DFT results

Calculations on a 2D slab of VPtSe₃Te (space group Pm, No. 6) (1 layer) with DFT-r2SCAN yield a magnetic moment of 0.2 μB/atom.
With DFT-PBEsol, we obtain for a neutral missing P atom (V_{P}) (next to 3 Cu) in Sr₂NiCuP₂ (space group P6̄m2, No. 187) (24-atom cell, from the pure elements) a formation energy of 3.2 eV.
Calculations on a W dopant on a La site (W_{La}) in La₂Cu₂O₅ (space group Pbam, No. 55) (1 in 8) with DFT-r2SCAN (remark: doubtful: a label or description may not fit the structure that was computed) yield a mean distance from the doped site to its 10 nearest neighbours of 2.408 Å.
Calculations on a neutral missing Sc atom (V_{Sc}) (6-fold site) in Sc₈ZrN₆ (space group R3̄, No. 148) (30-atom cell) with DFT-PBEsol yield a density of states within about 0.4 eV of the Fermi level of 0.389 states/eV per atom.
With r2SCAN+SOC, we obtain for a neutral Ru vacancy in a sheet of RuS (36-atom cell) a work function of 4.8 eV.
Calculations on the (100) surface of TaPd (space group P4/nmm, No. 129) (4.9 Å film) with WC (remark: doubtful: it includes the strain energy of another functional's geometry) yield a surface energy of 2.8 J/m2.
Calculations on MgSO₄ (space group Pmn2₁, No. 31) with DFT-HSE06 yield a theoretical widest gap near the Fermi level of 7.811 eV and a theoretical gap between filled and empty levels of 7.811 eV.
With N12, we obtain for Hf₃PtSe₈ (space group C2/m, No. 12) an electron effective mass of 0.44 m_e.
Calculations on a Li dopant on a vanadium site (Li_{V}) in kagome-staircase Ni₃V₂O₈ (1 in 4) with DFT-PBEsol (remark: doubtful: the moment doesn't fit the electron count, so bands are partly filled on this k-mesh) yield a net spin moment of the cell of 9.617 μB and a largest spin moment on one atom of 1.425 μB.
Calculations on a neutral missing Ge atom (V_{Ge}) in Ti₂NbGe₂ (space group P4/mbm, No. 127) (40-atom cell) with DFT-PBEsol yield a density of states within about 0.4 eV of the Fermi level of 0.641 states/eV per atom.
Calculations on the (110) surface of Ru₂GeSi (space group Fm3̄m, No. 225) (6.3 Å film) with DFT-r2SCAN yield a surface energy of 1.5 J/m2.
With MACE-MPA-0 (machine-learned potential), we obtain for Fe₈Co₄SiGe₃ (space group P4̄3m, No. 215) a bulk modulus of 211 GPa.
With DFT-r2SCAN, we obtain for the (112̄0) surface of La₃P₂S (space group P3̄m1, No. 164) (8.4 Å film) a work function of 2.7 eV.
Calculations on a Pt dopant on a Cu site (Pt_{Cu}) in La₂CoCuC (space group P4/mmm, No. 123) (1 in 6) with WC yield a density of states within about 0.4 eV of the Fermi level of 0.614 states/eV per atom.
Calculations on an As dopant on a Ge site (As_{Ge}) (site 1 of 3) in Sn₃Ge₃Si₁₀ (space group Cm, No. 8) (1 in 6) with DFT-PBEsol yield a density of states within about 0.4 eV of the Fermi level of 0.171 states/eV per atom.
Calculations on the (010) surface of RbVCl₆ (space group C2/m, No. 12) (17.2 Å film) with DFT-PBEsol yield an electron affinity of 6.3 eV.
Calculations on an Y dopant on a U site (Y_{U}) in cubic Laves phase UIr₂ (1 in 8) with DFT-PBEsol yield a substitution energy of -0.7 eV.
With MACE-MPA-0 (machine-learned potential), we obtain for RbNaTlBi (space group R3m) a lowest optical phonon at the zone centre (negative if imaginary) of 40.75 cm⁻¹.
Calculations on In₄AlN₅ (space group Cm, No. 8) with r2SCAN+D3(BJ) yield an electron effective mass of 0.07 m_e.
Calculations on a 2D slab of SiTe₂ (space group P2₁/c, No. 14) (1 layer) with rVV10 yield an electron affinity of 4.0 eV.
Calculations on the (101̄0) surface of Y₆MnAs₂ (space group P6̄2m, No. 189) (6.7 Å film) with DFT-HSE06 (remark: doubtful) yield a spin polarisation near the Fermi level of 1.50 %.
With BEEF-vdW, we obtain for Ba2Pd4ZnIn3 (space group C222) a density of states within about 0.4 eV of the Fermi level of 0.521 states/eV per atom.
With DFT-r2SCAN, we obtain for a Zn dopant on a Pd site (Zn_{Pd}) (13-fold site) in Pd₃Au₂Al (space group Cmmm, No. 65) (16.7% Zn) a density of states within about 0.4 eV of the Fermi level of 0.282 states/eV per atom.
With HISS+SOC, we obtain for the (100) surface of Sr3GeO (space group Pnma) (3.5 Å film) an ionization potential of 2.6 eV.